First-principles data

- Sr2NbWN5 [Cmc21], at 600 K: r2SCAN meta-GGA Λ_median of heat-carrying phonons 8.2 nm, median group speed of heat-conducting phonon modes 2.5 km/s, median τph (heat carriers) 3.2 ps